First-principles data

Q: What does GGA-PBE give for Ba2HfZrO6 (space group Fm-3m) (under uniaxial strain of +1.5% in the [110] direction)?
A: The calculated bandgap energy is 3.21 eV.

Q: What does GGA-PBEsol give for w-boron nitride?
A: The calculated bandgap energy is 4.98 eV.
In experiments on BN (phase not stated), the band gap is 6.4 eV (300 K, indirect).

Task: estimate the WC result for TaHfC2 (space group P-6m2).
Answer: calculated bandgap energy 0.00 eV

Task: estimate the r²SCAN result for CoAgAl2 (space group P4/mmm) (biaxially strained by -3% in the (001) plane).
Answer: calculated bandgap energy 0.00 eV

Task: estimate the HSE result for CaSc2Si2O8 (space group P-3c1) (biaxially strained by -2.4% in the (0001) plane).
Answer: calculated bandgap energy 6.33 eV

Task: estimate the HSE06@PBE result for TaNbO5 (space group P2/m).
Answer: calculated bandgap energy 4.59 eV

Q: What does GGA-PBE give for GaVC2 (space group R3m)?
A: The calculated bandgap energy is 0.51 eV.

Q: What does PBEsol0 give for ordered Si0.5Ge0.5 (space group P-6m2)?
A: The calculated bandgap energy is 1.47 eV.
Experiment gives Si0.5Ge0.5 (alloy, amorphous) an optical gap of 1.45 eV (film, hydrogenated a-Si,Ge:H, about 50 at.% Ge, glow discharge, Tauc plot).

Task: estimate the HSE06@PBE result for Sr2HfZrO6 (space group P4/mbm).
Answer: calculated bandgap energy 5.64 eV

Task: estimate the GGA-PBEsol result for Ba2CaSi6 (space group P-3m1).
Answer: calculated bandgap energy 0.00 eV

Task: estimate the GW (G₀W₀@PBE) result for Ni2In-type Rb2S (space group P63/mmc).
Answer: calculated bandgap energy 3.64 eV

Q: What does r2SCAN+rVV10 give for ordered In0.5Ga0.5Se (space group P-6m2)?
A: The calculated bandgap energy is 0.85 eV.

Task: estimate the LAK result for V2Pt3SSe9 (space group P3m1).
Answer: calculated bandgap energy 0.00 eV

Q: What does GGA-PBE give for Ag2PdP2O7 (space group C2/c)?
A: The calculated bandgap energy is 1.11 eV.

Task: estimate the GGA-PBEsol result for Cd2Zn5S6Se (space group R3m).
Answer: calculated bandgap energy 0.55 eV

Q: What does HSE give for MnNb2O6 (manganese(II) niobate) (space group P42/mnm)?
A: The calculated bandgap energy is 1.82 eV.

Task: estimate the PBE+D3(BJ) result for A-lanthanum sesquioxide (biaxially strained by -2.4% in the (0001) plane).
Answer: calculated bandgap energy 3.80 eV
Measurements on unstrained La2O3 (P-3m1) find a band gap of 6.0 eV (approximate).

Task: estimate the HSE06@PBE result for ordered In0.5Al0.5N (space group Pna21).
Answer: calculated bandgap energy 2.58 eV
Measurements on In0.5Al0.5N (alloy, wurtzite, P63mc) find an optical gap of 2.56 eV (film, sputtered on sapphire, degenerate n-type 10^20-10^21 cm-3, Burstein-Moss shifted).

Task: estimate the LAK result for ordered Ga0.5Al0.5N (space group P3m1) (biaxially strained by +1.5% in the (10-10) plane).
Answer: calculated bandgap energy 3.20 eV

Q: What does HSE06@PBE give for MgCdAlGa3S8 (space group R3m)?
A: The calculated bandgap energy is 2.36 eV.

Task: estimate the HSE result for ordered Al0.25In0.75As (space group P-43m).
Answer: calculated bandgap energy 0.83 eV

Q: What does GLLB-SC give for ordered Sn0.2Si0.8 (space group Cm) (biaxially strained by +1% in the (010) plane)?
A: The calculated bandgap energy is 0.56 eV.

Q: What does GW (G₀W₀@PBE) give for ordered In0.5Al0.5Sb (space group P-4m2)?
A: The calculated bandgap energy is 1.10 eV.

Task: estimate the optB88-vdW result for HfSSe (space group C2/m) (+1.5% shear strain between [010] and [001]).
Answer: calculated bandgap energy 0.64 eV